| formula | symmetry | case | theory | remark | surface formation energy [J m-2] |
|---|---|---|---|---|---|
| SiSe$_2$ | I$\bar{4}$2d | (110) surface plane, slab thickness = 8.5 Å | WC | doubtful: it includes the strain energy of another functional's geometry | 0.57 |
| CuO | P4$_2$/mmc | (101) surface plane, slab thickness = 7.6 Å | PET-MAD-S 1.6 (machine-learned potential) | - | 0.80 |
| In$_3$Al$_2$As$_2$Sb$_3$ | Imm2 | (100) surface plane, slab thickness = 8.9 Å | PET-MAD-S 1.6 (machine-learned potential) | - | 0.54 |
| HfPtSi$_2$ | Pmn2$_1$ | (100) surface plane, slab thickness = 8.2 Å | AM05 | - | 1.41 |
| InAlSe$_3$ | R3c | (11$\bar{2}$0) surface plane, slab thickness = 13.3 Å | GGA-PBEsol | - | 0.42 |
| W$_2$MoSi$_6$ | C222 | (001) surface plane, slab thickness = 6.6 Å | GGA-PBEsol | - | 2.34 |
| beta-Ga2O3 | C2/m | (001) surface, 22.3 Å film | r²SCAN | doubtful: it includes the strain energy of another functional's geometry | 1.36 |
| AgCu$_2$Sn | P$\bar{6}$m2 | (11$\bar{2}$0) surface plane, slab thickness = 8.1 Å | r²SCAN | doubtful: the cells may differ in a second way, such as a distortion that only some of them made, so their differences needn't come from the stated change | 0.86 |